First-principles data

Q: What does r²SCAN ΔSCF give for the nearest metal to an H on metal at an O vacancy holding one H (charge -1; with two electrons trapped on metals) in low-density amorphous InGaZnO4 (5.53 g/cm³) (remark: not checked against measurements; a learned potential made the glass; most sites may ionize in a larger cell; some sites include a lasting rearrangement of the glass; most sites are probably less stable than at charge +1)?
A: The site-to-site variation (1σ) in the Zn 2p core-level shift across the 8 sites where the atom in question is Zn is 0.24 eV.

Q: What does LAK ΔSCF on r²SCAN geometries give for the metal atom (of those within 4 Å) whose 1s level changes most at an O vacancy (charge +2) in amorphous mixed oxide of indium, gallium and zinc in the atomic proportions 1:1:2 (remark: not checked against measurements; a learned potential made the glass; some sites include a lasting rearrangement of the glass)?
A: The site-to-site variation (1σ) in the Zn 2p core-level shift across the 22 sites where the atom in question is Zn is 0.27 eV.